SCAN+rVV10 predicts that a substitutional Mo impurity at the Ta site in gamma′-TaCo₃ (1/8 substitution) has a DOS within ~0.4 eV of EF of 0.740 states/eV per atom. r2SCAN gives a neutral vacant S site (site 2 of 2) in tetragonal TiS₂ in I4/m, No. 87 (36-atom simulation cell) (remark: doubtful: the moment doesn't fit the electron count, so bands are partly filled on this k-mesh) a net spin magnetisation per cell of 1.333 μ_B and a highest spin moment of any atom of 0.402 μ_B.